Computed values

ZnBeTe<sub>2</sub> in Cm, no. 8 / r²SCAN+rVV10 / ∂E<sub>g</sub>/∂p: -23.4 meV/GPa / calculated hydrostatic deformation potential of the gap (dE_g/dlnV): 1.31 eV / calculated hydrostatic deformation potential of the lowest direct gap (dE/d ln V): -0.49 eV / K: 55.9 GPa
Na<sub>3</sub>Ni(CO<sub>3</sub>)(PO<sub>4</sub>) in P2<sub>1</sub>/m, no. 11 / r²SCAN+U / ∂E<sub>g</sub>/∂p: 16.2 meV/GPa / calculated hydrostatic deformation potential of the gap (dE_g/dlnV): -1.18 eV / calculated hydrostatic deformation potential of the lowest direct gap (dE/d ln V): -1.13 eV / logarithmic volume derivative of the magnetic moment: 0.01 / K: 72.5 GPa
Rb<sub>3</sub>Cu<sub>2</sub>Cl<sub>7</sub> in Ccce, no. 68 / r²SCAN+rVV10 / ∂E<sub>g</sub>/∂p: -170 meV/GPa / calculated hydrostatic deformation potential of the gap (dE_g/dlnV): 3.82 eV / calculated hydrostatic deformation potential of the lowest direct gap (dE/d ln V): 2.97 eV / logarithmic volume derivative of the magnetic moment: 0.39 / K: 22.5 GPa
Y2VO5 in C2/c / r²SCAN+U / ∂E<sub>g</sub>/∂p: -0.5 meV/GPa / calculated hydrostatic deformation potential of the gap (dE_g/dlnV): 0.04 eV / calculated hydrostatic deformation potential of the lowest direct gap (dE/d ln V): -0.45 eV / logarithmic volume derivative of the magnetic moment: 0.07 / K: 93.2 GPa
AgBiF4 in I41/amd / r2SCAN meta-GGA / ∂E<sub>g</sub>/∂p: -11.1 meV/GPa / calculated hydrostatic deformation potential of the gap (dE_g/dlnV): 0.92 eV / calculated hydrostatic deformation potential of the lowest direct gap (dE/d ln V): 0.76 eV / K: 82.7 GPa
RbAuBr3 in C2/m / r²SCAN+rVV10 / ∂E<sub>g</sub>/∂p: -291 meV/GPa / calculated hydrostatic deformation potential of the gap (dE_g/dlnV): 5.28 eV / calculated hydrostatic deformation potential of the lowest direct gap (dE/d ln V): 5.20 eV / K: 18.1 GPa
CuC3N7H4 in P-1 / r²SCAN+rVV10 / ∂E<sub>g</sub>/∂p: -2.1 meV/GPa / calculated hydrostatic deformation potential of the gap (dE_g/dlnV): 0.04 eV / calculated hydrostatic deformation potential of the lowest direct gap (dE/d ln V): -0.21 eV / logarithmic volume derivative of the magnetic moment: 0.07 / K: 16.6 GPa
PdGeTe<sub>3</sub> in C2/m, no. 12 / r²SCAN+rVV10 / ∂E<sub>g</sub>/∂p: -148 meV/GPa / calculated hydrostatic deformation potential of the gap (dE_g/dlnV): 3.10 eV / calculated hydrostatic deformation potential of the lowest direct gap (dE/d ln V): 2.73 eV / K: 21.0 GPa
ZnCrTeO<sub>6</sub> in P-31c, no. 163 / r2SCAN meta-GGA / ∂E<sub>g</sub>/∂p: -14.9 meV/GPa / calculated hydrostatic deformation potential of the gap (dE_g/dlnV): 2.04 eV / calculated hydrostatic deformation potential of the lowest direct gap (dE/d ln V): 2.02 eV / logarithmic volume derivative of the magnetic moment: 0.19 / K: 137 GPa
ordered Hf<sub>0.5</sub>Ti<sub>0.5</sub>CoSb in Pm, no. 6 / r2SCAN meta-GGA / ∂E<sub>g</sub>/∂p: 4.9 meV/GPa / calculated hydrostatic deformation potential of the gap (dE_g/dlnV): -0.75 eV / calculated hydrostatic deformation potential of the lowest direct gap (dE/d ln V): -1.36 eV / K: 153 GPa
PtVS<sub>4</sub> in P1, no. 1 / r²SCAN+rVV10 / ∂E<sub>g</sub>/∂p: -87.3 meV/GPa / calculated hydrostatic deformation potential of the gap (dE_g/dlnV): 2.87 eV / calculated hydrostatic deformation potential of the lowest direct gap (dE/d ln V): 3.10 eV / logarithmic volume derivative of the magnetic moment: 0.21 / K: 32.9 GPa
ordered ZnW<sub>0.5</sub>Mo<sub>0.5</sub>O<sub>3</sub> in P2<sub>1</sub>/c, no. 14 / r²SCAN+U / ∂E<sub>g</sub>/∂p: -2.8 meV/GPa / calculated hydrostatic deformation potential of the gap (dE_g/dlnV): 0.59 eV / calculated hydrostatic deformation potential of the lowest direct gap (dE/d ln V): 0.53 eV / logarithmic volume derivative of the magnetic moment: 0.11 / K: 210 GPa